Crystal; Symmetry; Case; Method; ΔEf [eV]
RaHN; I4mm; V_Ra (q = 0), 24-atom simulation cell, with respect to the elemental phases; r2SCAN meta-GGA; 4.02
NaBeAs; P6₃/mmc; Asᵢ (q = 0), 54-atom simulation cell, with respect to the elemental phases; MACE-MPA-0 (machine-learned potential); 1.17